DFT results

DFT (r2SCAN) run on ScNiAs in F-43m, #216, elements: As and Ni (remark: another defect is cheaper) finished: energy cost of the most favourable interchange of one arsenic atom and one nickel atom = 7.41 eV